{"compound": "Ca24Sn3TeO32", "space_group": "Pm-3m, cubic", "method": "r2SCANh", "E_f [eV per atom]": -2.92}
{"compound": "KSr2YTe4", "space_group": "Cmmm, orthorhombic", "method": "r2SCANh", "mean atomic volume [Å3/atom]": 36.7}
{"compound": "Ag2Au8Al", "space_group": "C2/m", "method": "DFT (r2SCAN)", "G-modulus [GPa]": 23, "Young's modulus E [GPa]": 66}
{"compound": "BaCu2O4", "space_group": "Pnma, orthorhombic", "method": "DFT (r2SCAN)", "total magnetic moment per atom [μB per atom]": 0.00}
{"compound": "Li2TlCa4InO8", "space_group": "I4mm", "method": "r2SCAN+rVV10", "mean atomic volume [Å3/atom]": 12.6}
{"compound": "Ca3SnO", "space_group": "P63/mmc, hexagonal", "method": "QSGW", "calculated bandgap energy [eV]": 1.09}
{"compound": "ZrAl2Sn(112) surface", "space_group": "I4/mmm, tetragonal", "method": "DFT (r2SCAN)", "work function [eV]": 4.29}
{"compound": "ordered Ba0.5Sr0.5SnSe2", "space_group": "P2, monoclinic", "method": "r2SCAN+rVV10", "total magnetic moment per atom [μB per atom]": 0.00}
{"compound": "NbTcO4(001) surface", "space_group": "Pbcn, orthorhombic", "method": "DFT (r2SCAN)", "work function [eV]": 5.03}
{"compound": "Cs4ZnTe5", "space_group": "C2/c, monoclinic", "method": "r2SCAN+rVV10", "total magnetic moment per atom [μB per atom]": 0.00}
{"compound": "CuTa3S6", "space_group": "Cmc21", "method": "DFT (r2SCAN)", "G-modulus [GPa]": 35, "Young's modulus E [GPa]": 90}
{"compound": "HfRhAs", "space_group": "P63mc, hexagonal", "method": "DFT (r2SCAN)", "mean atomic volume [Å3/atom]": 17.9}
{"compound": "TmAlO3 perovskite", "method": "DFT (r2SCAN)", "remark": "4f moments left out", "total magnetic moment per atom [μB per atom]": 0.00}
{"compound": "CsNi2SiAsO7", "space_group": "R-3, rhombohedral", "method": "r2SCAN+U+rVV10", "maximum on-site magnetic moment [μ_B]": 1.67, "net magnetization [T]": 0.00, "energy of the lowest non-ferromagnetic order relative to the ferromagnetic state [meV per magnetic atom]": -2.9}
{"compound": "Ag8AuSc7(SeO4)16", "space_group": "C2/m, monoclinic", "method": "hybrid DFT (HSE06)", "calculated bandgap energy [eV]": 1.57}
{"compound": "KTaSe3", "space_group": "Pnma, orthorhombic", "method": "DD-RSH-CAM with spin-orbit coupling", "calculated bandgap energy [eV]": 1.08}